monoclinic HfO2, scandium–carbon defect pair (Sc(Hf)–C(O)), net charge 0, oxygen site of coordination number 3, defect symmetry C1; PBEsol at r2SCAN's lattice; bond length C-O (at the defect) 1.377 Å
bare Al(111), C atom (in CO; bonded to O, and to Al of the surface) of the adsorbed product of the step W(CO)6 → W(CO)5* + CO*, coverage 0.91 per nm²; r2SCAN+rVV10 (remark: the product may have lower forms); bond length C-O 1.14 Å; bond length C-Al (to the surface) 2.02 Å; height above the adsorbate-free surface's top heavy atom 2.1 Å